Computed values

Formula; Space group; System; Theory; Remark; vF (Fermi-surface average) [×10⁵ m/s]
Cu4Hf3Si2; P-62m, #189; r2SCAN structure; DFT-r2SCAN; -; 3.40
ZrBe5; P6/mmm; r2SCAN structure; LAK; -; 5.23
TlPd2; Pnma, #62; r2SCAN structure, axes b < a < c; DFT-PBEsol; -; 6.23
Be12W; I4/mmm, #139; r2SCAN structure; DFT-HSE06; -; 8.99
AlPtZr; P-62m, #189; r2SCAN structure; LAK; -; 3.90
SrSnP; P4/nmm; r2SCAN structure; r2SCAN + spin-orbit coupling; without dispersion, so weakly bound layers or chains may lie too far apart; 9.14
Ag; Fm-3m, #225; r2SCAN structure; DFT-PBEsol; -; 14.3
L12 Pt3In; Pm-3m; r2SCAN structure; DFT-r2SCAN; -; 4.93
CsRh2As2; I4/mmm; r2SCAN structure; DFT-HSE06; -; 7.11
α-AuSe; C2/m; r2SCAN structure, axes b < c < a; DFT-HSE06; "without dispersion, so weakly bound layers or chains may lie too far apart; its Fermi surface is small, so slight doping could change this greatly"; 3.68
CuCa2; Pnma, #62; r2SCAN structure, axes b < a < c; DFT-r2SCAN; without dispersion, so weakly bound layers or chains may lie too far apart; 4.81
PbPd3; Pm-3m, #221; r2SCAN structure; DFT-r2SCAN; -; 4.18